Calculated properties

an α-In2Se3-type monolayer of In2Se3, in a form with sixfold metals and the middle anion off-centre, on the polar form's lattice by LDA (remark: not checked against measurements) → energy relative to the polar form -17.99 meV per 5-atom cell
single quintuple layer of In2Se2Te in the α-In2Se3 type with Se-In-Te-In-Se atomic sheets from the bottom, in a form that is polar, but stacked as AbBaC, on the polar form's lattice by PBEsol (remark: not checked against measurements; rough, as the gap is nearly or fully closed; the gap closes away from the polar form, so it's sensitive to the k-mesh) → energy relative to the polar form 5.40 meV per 5-atom cell
α-In2Se3-type AlInSeTe2 monolayer, atomic planes Te/Al/Se/In/Te from bottom to top, AbBaC-stacked polar form on the polar form's lattice, the polar form being the one with its fourfold metal below by r²SCAN (remark: not checked against measurements) → energy relative to the polar form 9.90 meV per 5-atom cell
single quintuple layer of In2SeTe2 in the α-In2Se3 type with Te-In-Se-In-Te atomic sheets from the bottom, in a form with sixfold metals and the middle anion centred (AbCaB), on its own relaxed lattice by PBEsol (remark: not checked against measurements; the gap closes away from the polar form, so it's sensitive to the k-mesh) → energy relative to the polar form 198.80 meV per 5-atom cell